First-principles data

r²SCAN+rVV10 run on C₆H₆ClO₂PSn [No. 2] finished: average net Bader charge per Sn atom = 1.43 e, average net Bader charge per H atom = -0.04 e, average net Bader charge per C atom = -0.15 e, average net Bader charge per P atom = 3.46 e, average net Bader charge per O atom = -1.51 e, average net Bader charge per Cl atom = -0.70 e
r²SCAN+rVV10 run on AlNS₂Cl₆ [No. 11] finished: average net Bader charge per Al atom = 2.46 e, average net Bader charge per N atom = -1.54 e, average net Bader charge per S atom = 1.33 e, average net Bader charge per Cl atom = -0.60 e
r²SCAN run on FeNbB₄ [No. 55] finished: average net Bader charge per Nb atom = 1.65 e, average net Bader charge per Fe atom = 0.43 e, average net Bader charge per B atom = -0.52 e
r²SCAN run on Pr₃AsS₅Cl₂ [No. 9] finished: average net Bader charge per Pr atom = 2.04 e, average net Bader charge per As atom = 0.81 e, average net Bader charge per S atom = -1.08 e, average net Bader charge per Cl atom = -0.77 e
r²SCAN+rVV10 run on Y₃SBr₇ [No. 156] finished: average net Bader charge per Y atom = 2.07 e, average net Bader charge per S atom = -1.26 e, average net Bader charge per Br atom = -0.71 e
r²SCAN run on Al₅Zn₃Ca₂ [No. 72] finished: average net Bader charge per Ca atom = 1.37 e, average net Bader charge per Zn atom = -1.45 e, average net Bader charge per Al atom = 0.32 e
r²SCAN+U+rVV10 run on PuCuCsCl₆ [No. 5] finished: average net Bader charge per Cs atom = 0.89 e, average net Bader charge per Cu atom = 0.66 e, average net Bader charge per Pu atom = 2.23 e, average net Bader charge per Cl atom = -0.63 e
r²SCAN run on RuPdPt14 [P4/mmm] finished: average net Bader charge per Ru atom = 0.60 e, average net Bader charge per Pd atom = 0.18 e, average net Bader charge per Pt atom = -0.06 e